First-principles data

compound  space group  theory  remark  conduction-band effective mass [m0]
FeWO4Cl  P4/nmm  vdW-DF-cx  not the ground state; doubtful  1.53
CsHSe  R3m  sX-LDA  -  0.33
Hg2Zn3SeS2Te2  Cm  r²SCAN  -  0.07
B2NP  Pmc2_1, orthorhombic  SCAN  doubtful  0.43
Sc2In3GaN6  C2/m  EV93  -  0.11
Al2Ca3O6  I4/mmm, tetragonal  r2SCAN+D4  -  0.62
InScN2  Pmma, orthorhombic  vdW-DF-cx  -  0.35
ZrCu2S3  P2_1/m, monoclinic  rVV10  -  0.74
GaSO3H  P-1, triclinic  vdW-DF-cx  -  0.90
Hg2Mg2TeSe3  Pm, monoclinic  r²SCAN  -  0.11
Ba4MgZnBi4  I222  DFT-LDA  -  0.62
α-PbO2-type GeO2  -  SCAN  -  0.24